Compound; Symmetry; System; Functional; Volume [Å³/atom]
CdIn₂SnSb₄; Cm, no. 8; (001) biaxial strain, ε = -0.75%; PET-OMAD-S (machine-learned potential); 34.1
HfSi₂N₄; Pm, no. 6; uniaxial strain ∥ [010]: -1%; DFT-LDA; 11.8